Calculated properties

| compound | space group | case | functional | remark | result |
|---|---|---|---|---|---|
| hexagonal MgB₂ | - | Be substituting for Mg, on 1 of 24 sublattice sites | r2SCAN+D4 | - | density of states within about 0.4 eV of the Fermi level 0.202 states/eV per atom |
| CaSn2 | R-3m | (11-20) surface, 6.6 Å film | LDA | - | density of states within about 0.2 eV of the Fermi level 0.858 states/eV per atom |
| TaZr₂Ge₆ | C222 | - | PET-MAD-S 1.6 (machine-learned potential) | - | bulk modulus 114 GPa |
| SnPb₄SSe₄(100) surface | I4/m | 19.1 Å thick | r2SCAN | - | calculated smallest direct gap 1.015 eV |
| ZnBaSi | P6₃/mmc | Ga substituting for Si, 25% Ga substitution | HSE06 | - | density of states within about 0.4 eV of the Fermi level 0.313 states/eV per atom |
| HfO2 | P42/nmc | Re substituting for Hf, 1 in 16 | r2SCANh | - | calculated gap between filled and empty levels 1.577 eV; net spin moment of the cell 1 μB; largest spin moment on one atom 0.595 μB |
| Cu₂RhHf₃ | P4/mmm | - | r2SCAN+SOC | - | calculated band gap 0.00 eV |
| FeLa | R3̄m | Ca substituting for La, on 1 of 14 sublattice sites | PBEsol | - | lattice constant a 3.936 Å; lattice constant c 21.53 Å; mean distance from the doped site to its 6 nearest neighbours 2.990 Å; change in volume per atom 1.262 % |
| WYN₃(010) surface | Pmc2₁ | 11.8 Å thick | HSE06 | - | ionization potential 5.62 eV |
| AgRuY₂C | P4/mmm | Pt substituting for Ag, on 1 of 6 sublattice sites | GAM | doubtful: it includes the strain energy of another functional's geometry | substitution energy -1.14 eV |
| Hg₄Mg₄RbCsAs₆ | Fmmm | - | PET-MAD-S 1.6 (machine-learned potential) | - | transverse speed of sound in a polycrystal 1.689 km/s; elastic Debye temperature 186.2 K |
| Ti₃CN₂(001) surface | P4/nmm | 12.7 Å thick | BEEF-vdW | - | density of states within about 0.2 eV of the Fermi level 0.360 states/eV per atom |
| ThNa₂F₆(112̄0) surface | P3̄1m | 8.4 Å thick | r2SCAN+D3(BJ)-ATM+SOC | - | surface energy 0.59 J/m² |
| Zr₂S(112̄0) surface | P3̄m1 | 10.6 Å thick | PBEsol | - | calculated band gap 0.00 eV |
| BaScCuSe3 | P21/m | - | HSE06 | - | lattice constant a 8.492 Å; lattice constant b 4.056 Å; lattice constant c 9.151 Å; density 5.324 g/cm³; mean distance to the nearest neighbour 2.685 Å; β of the conventional cell 107.2 ° |
| TaNbCo2 | P21/m | - | MACE-MPA-0 (machine-learned potential) | - | volume 14.3 Å³ per atom |
| WVNb₂C₃(112̄0) surface | R3m | 4.6 Å thick | optB88-vdW | - | work function 4.15 eV |
| TaNbMo2Co10Al2 | Imm2 | - | r2SCAN | - | formation energy -0.01 eV per atom |
| BaSrNi2Zn2Ge4 | C222 | - | PBEsol | - | bulk modulus 76 GPa |
| Zn₃Zr₃N | Fd3̄m | Cd substituting for Zr, on 1 of 12 sublattice sites | r2SCAN+SOC | - | substitution energy 2.18 eV |
| β1-AlCu₃ | - | Ti substituting for Al, on 1 of 8 sublattice sites | r2SCAN | - | lattice constant a 5.795 Å; mean distance from the doped site to its 8 nearest neighbours 2.557 Å; change in volume per atom 0.666 % |
| Ga₉Zr₂Y | P4/mmm | - | r2SCAN | doubtful | density of states within about 0.4 eV of the Fermi level 0.363 states/eV per atom |
| Ta2NbMoSe8 | P-6m2 | - | r2SCAN+D3(BJ) | - | lattice constant a 3.414 Å; lattice constant c 25.90 Å |
| RhIr₂Cr(010) surface | Ama2 | 9.3 Å thick | PET-OMat-S (machine-learned potential) | - | surface energy 2.53 J/m² |
| Ga₂SiGeO₆ | P31m | - | LDA | doubtful: it includes the strain energy of another functional's geometry | energy of mixing from GaGeO3 and GaSiO3 in the P-31m structure -12.46 meV/atom |
| ReMoS₄ | Cm | sheet, 2 layers thick | r2SCAN+rVV10+SOC | doubtful | ionization potential 4.90 eV |
| InSb₃S₂Te₄ | P1 | sheet, 1-layer | HSE06+D3(BJ) | doubtful: it includes the strain energy of another functional's geometry | formation energy -0.08 eV per atom |
| NiSrH₆(112̄0) surface | R3̄m | 9.3 Å thick | MACE-MPA-0+D3(BJ) (machine-learned potential) | - | surface energy 0.88 J/m² |
| In₃HgZn₂Ba₆ | Immm | - | LDA | - | density of states within about 0.4 eV of the Fermi level 0.716 states/eV per atom |
| SnNiBaGe₂ | I4mm | - | PBEsol | - | volume 21.4 Å³ per atom |
| Ga₃NiSc₃Ge₂ | P31m | Pb substituting for Ge, on 1 of 6 sublattice sites | PBEsol | - | substitution energy 1.62 eV |
| Al₂Ga₃PAs₄ | Cm | - | TM | doubtful | mean electron effective mass 0.35 electron masses |